r2SCAN+rVV10 with HSE06 band edges run on orthorhombic TaVO5(100)/monoclinic Ta2O5(100) stack finished: valence band offset E_v(film) − E_v(substrate) = -1.36 eV, conduction band offset E_c(film) − E_c(substrate) = -2.55 eV
r2SCAN+rVV10 with HSE06 band edges run on I4mm BaSrTi2O6(110) [perovskite (100)] on P4/nmm PrOBr(001) (remark: 4f levels left out) finished: valence band offset E_v(film) − E_v(substrate) = 1.49 eV, conduction band offset E_c(film) − E_c(substrate) = -0.58 eV
r2SCAN+rVV10 with HSE06 band edges run on tetragonal Si3Ge(110) [diamond structure (100)]/hexagonal ZnO(11-20) stack finished: valence band offset E_v(film) − E_v(substrate) = 2.18 eV, conduction band offset E_c(film) − E_c(substrate) = 0.49 eV
r2SCAN+rVV10 with HSE06 band edges run on F-43m GaP(110) on F-43m ZnSe(110) finished: valence band offset E_v(film) − E_v(substrate) = 0.40 eV
r2SCAN+rVV10 with HSE06 band edges run on tetragonal Cu2CdGeTe4(001)/tetragonal AgInS2(101) stack finished: valence band offset E_v(film) − E_v(substrate) = 0.84 eV, conduction band offset E_c(film) − E_c(substrate) = -0.09 eV
r2SCAN+rVV10 with HSE06 band edges run on tetragonal BiOF(001)/tetragonal BaTiO3(100) stack finished: valence band offset E_v(film) − E_v(substrate) = -1.06 eV
r2SCAN+rVV10 run on F-43m ZnSe(110) on P-4m2 InGaP2(100) [zincblende (110)] (remark: not checked against measurements) finished: valence band offset E_v(film) − E_v(substrate) = -0.48 eV, conduction band offset E_c(film) − E_c(substrate) = -0.08 eV
r2SCAN+rVV10 with HSE06 band edges run on cubic Cs2TeCl6(100)/orthorhombic MgSiN2(010) stack finished: valence band offset E_v(film) − E_v(substrate) = -0.27 eV, conduction band offset E_c(film) − E_c(substrate) = -2.67 eV
r2SCAN+rVV10 run on tetragonal AgAlSe2(110)/tetragonal MgGeAs2(110) stack (remark: not checked against measurements) finished: valence band offset E_v(film) − E_v(substrate) = -0.59 eV, conduction band offset E_c(film) − E_c(substrate) = -0.04 eV
r2SCAN+rVV10 with HSE06 band edges run on SiC(110) (F-43m)/rhombohedral CuGaO2(01-12) stack finished: valence band offset E_v(film) − E_v(substrate) = -0.52 eV, conduction band offset E_c(film) − E_c(substrate) = -0.73 eV
r2SCAN+rVV10 with HSE06 band edges run on tetragonal InGaSb2(112) [zincblende (110)]/tetragonal HfO2(100) stack finished: valence band offset E_v(film) − E_v(substrate) = 4.04 eV, conduction band offset E_c(film) − E_c(substrate) = -2.15 eV
r2SCAN+rVV10 with HSE06 band edges run on Pmc21 AlGaN2(110) [wurtzite (10-10)] on R-3m LaCuO2(01-12) finished: valence band offset E_v(film) − E_v(substrate) = -0.36 eV, conduction band offset E_c(film) − E_c(substrate) = 0.21 eV